DFT results

Crystal & Space group & Theory & Linear specific heat coefficient [mJ/(mol K²)] \\
\hline
CoPd$_2$Te$_2$ & Ibam, No. 72 & PBEsol with the coupling to phonons & 4.84 \\